First-principles data

## cinnabar-phase cadmium telluride, +3% equibiaxial strain in (10-10)
CHGNet 0.3.0 (machine-learned potential) results
strain-induced change in total energy: 6.204 meV per atom
average in-plane stress (tensile positive): 1.080 GPa

## L10 IrV
GGA-PBE results
lowest Γ-point phonon frequency excluding acoustic modes (imaginary reported as negative): 169.3 cm-1

## AlGaInAs₃ (P3m1, no. 156)
PBEsol+D3(BJ) results
computed energy band gap: 0.15 eV

## Sr2FeNbO6 (P4/mmm)
HSE results
magnetic moment per atom: 0.50 μB/atom

## CrFeSi₂ (P2₁, no. 4), +3% [100] uniaxial strain
rSCAN results
computed energy band gap: 0.00 eV

## t-hafnia
GGA-PBE results
computed lowest direct bandgap: 4.756 eV
observed: HfO2 (phase not stated): smallest direct gap = 5.9 eV

## ordered Mg₀.₂₅Zn₀.₇₅O (P3m1, no. 156)
DFT-LDA results
orientationally averaged effective hole mass (harmonic average): 0.633 mₑ

## AlB₃As₄ (P-6m2, no. 187)
DFT-LDA results
formation energy per atom: 0.70 eV per atom

## ordered Zn₀.₅Cd₀.₅O (P4/mmm, no. 123)
GGA-PBE results
cell volume per atom: 12.2 A^3/atom

## ZrAl₂SrO₆ (P4/mmm, no. 123), pressurized to 2 GPa
r2SCAN+D3(BJ) results
cell volume per atom: 9.8 A^3/atom

## FeMg₃Si₂O₈ (Pmc2₁, no. 26), -1% equibiaxial strain in (001)
r²SCAN results
magnetic moment per atom: 0.29 μB/atom

## C15 Bi₂Cs
AM05+SOC results
remark: doubtful: it includes the strain energy of another functional's geometry
formation energy per atom: -0.34 eV per atom

## Fe2AsBr (P-6m2)
PET-OMat-S (machine-learned potential) results
cell volume per atom: 17.9 A^3/atom

## Cu₅Ni₄Co (P-6m2, no. 187), pressurized to 10 GPa
GGA-PBE results
magnetic moment per atom: 0.17 μB/atom

## CrSe (Fm-3m), at 3 GPa
GGA-PBEsol results
Debye temperature from elastic constants: 343.1 K

## MoZr₂HfSi₄ (Pmmm, no. 47)
GGA-PBEsol results
ρ_calc: 7.170 g/cm3
average nearest-neighbor distance: 2.646 Å
lattice parameter along the a axis: 3.736 Å
b-axis length: 4.635 Å
unit cell dimension c: 7.614 Å
average distance from the Mo site to its 4 nearest neighbors: 2.613 Å